Formula	Case	Functional	Result
Se2 Ti1	two-dimensional crystal	PET-OMAD-S (machine-learned potential)	mean in-plane Young's modulus of the sheet 53.56 N/m
Mo1 Se2	two-dimensional crystal	DFT (PBEsol)	mean in-plane Young's modulus of the sheet 110.5 N/m
C1 Ge1 S1 Si1	two-dimensional crystal	rev-vdW-DF2	mean in-plane Young's modulus of the sheet 88.73 N/m
Al2 Be1 S4	two-dimensional crystal	SevenNet-l3i5 (machine-learned potential)	mean in-plane Young's modulus of the sheet 95.25 N/m
Ba5 O6 Sn1	two-dimensional crystal	DFT (PBE)	mean in-plane Young's modulus of the sheet 23.04 N/m; hole mass (harmonic mean over directions) 7.091 m_e
Ga1 S1	two-dimensional crystal	PET-OMAD-S (machine-learned potential)	mean in-plane Young's modulus of the sheet 79.19 N/m
NiClBr	sheet	DFT (PBEsol)	mean in-plane Young's modulus of the sheet 50.08 N/m; largest spin moment on one atom 1.371 μB
Al2SeS	sheet	PET-OMAD-S (machine-learned potential)	mean in-plane Young's modulus of the sheet 72.32 N/m
Ge1 Sb1 Sc1 Te4	two-dimensional crystal	DFT (PBE)	mean in-plane Young's modulus of the sheet 68.95 N/m
Pt1 Se2	two-dimensional crystal	GFN1-xTB (tight binding)	mean in-plane Young's modulus of the sheet 46.34 N/m
B1 N1	two-dimensional crystal	DFT (PBE)	mean in-plane Young's modulus of the sheet 276.1 N/m
Se2 Sn1	two-dimensional crystal	DFT (PBE)	mean in-plane Young's modulus of the sheet 56.11 N/m